[GGA-PBEsol] orthorhombic Sc2NiAl in Pmm2, orthorhombic: heat of formation = -0.43 eV atom⁻¹